First-principles data

free-standing (110) film of zinc blende ZnO (F-43m) that is 10 cation layers thick, indices based on a 4.5 × 4.5 × 4.5 Å unit cell, 2×2 supercell, coverage of 6 H₂O per 58 Å² on each side by PBEsol on r2SCAN+rVV10 geometries (remark: not checked against measurements; sensitive to the arrangement of H) => magnitude of the difference between its faces' vacuum levels 0.01 eV